First-principles data

tetragonal Au4Pd2Sr (I4/mmm) was studied in HSE06 hybrid DFT, where its calculated bandgap equals 0.00 eV. tetragonal AlAgRuTi(100) surface (I-4m2) (7.5 Å thin film) was studied in HSE06 hybrid DFT, where its calculated bandgap equals 0.00 eV. orthorhombic RuTa5 (Cmmm) was studied in PBEsol+DMFT, where its calculated bandgap equals 0.00 eV. Within vdW-DF2, NaRuO3 (C2/m) is found to have a calculated bandgap of 0.00 eV. cubic AlRuMnTi(110) surface (F-43m) (6.3 Å thin film) was studied in PBEsol+DMFT, where its calculated bandgap equals 0.00 eV. Within DFT-LDA, rhombohedral InAg3Au(11-20) surface (R3m) (7.4 Å thin film) is found to have a calculated bandgap of 0.00 eV. Within HSE06 hybrid DFT, monoclinic Al3Ga2Mg2(100) surface (C2/m) (4.7 Å thin film) is found to have a calculated bandgap of 0.00 eV. monoclinic CsO3(001) surface (P2_1/c) (3.9 Å thin film) was studied in HSE06 hybrid DFT (remark: doubtful: the cells may differ in a second way, such as a distortion that only some of them made, so their differences needn't come from the stated change), where its calculated bandgap equals 0.52 eV. The (110) surface of LuAlSi (Cmcm) (14.7 Å film) was studied in optB88-vdW, where its calculated bandgap equals 0.00 eV. tetragonal AlZn5Ag4 (P4/mmm) was studied in DFT-LDA, where its calculated bandgap equals 0.00 eV. RbLiSnCl6 (P312) was studied in HSE06 hybrid DFT, where its calculated bandgap equals 4.52 eV. Within HISS, cubic InFe2Nb (Fm-3m) (remark: doubtful: a missing or small moment may come from starting with too little spin, or none) is found to have a calculated bandgap of 1.84 eV. trigonal ZrSc2N3 (P-3m1) was studied in optB88-vdW, where its calculated bandgap equals 0.00 eV. Within HSE06 hybrid DFT, monoclinic NbTiZrN3(010) surface (C2/c) (9.3 Å thin film) is found to have a calculated bandgap of 0.00 eV. Within r2SCAN meta-GGA, tetragonal ThLa2CaN4(100) surface (I4/mmm) (12.8 Å thin film) is found to have a calculated bandgap of 1.15 eV. hexagonal CuY2As2(11-20) surface (P6_3/mmc) (4.1 Å thin film) was studied in r2SCAN meta-GGA, where its calculated bandgap equals 0.00 eV. tetragonal RhCaSi(100) surface (P4/nmm) (8.2 Å thin film) was studied in HISS, where its calculated bandgap equals 0.00 eV. tetragonal FeCr4Nb5 (P4/mmm) was studied in HSE03, where its calculated bandgap equals 0.00 eV. Within HSE06 hybrid DFT, monoclinic ordered Co3Al2.5Ga1.5 (Pm) is found to have a calculated bandgap of 0.00 eV. monoclinic TlHClBr(010) surface (Cm) (7.5 Å thin film) was studied in HISS, where its calculated bandgap equals 4.48 eV. Within HSE06+D3, a sheet of WMo2SSe5 (Cm) (2 layers) is found to have a calculated bandgap of 1.84 eV. Within HISS+SOC, tetragonal ordered Ba1.5Ca0.5Mg (P4/mmm) is found to have a calculated bandgap of 0.00 eV. The (100) surface of HgZnTe2 (Pmn21) (4.4 Å film) was studied in mBEEF, where its calculated bandgap equals 1.84 eV. The (11-20) surface of InAl3P2Sb2 (R3m) (4.2 Å film) was studied in HSE06 hybrid DFT, where its calculated bandgap equals 2.38 eV.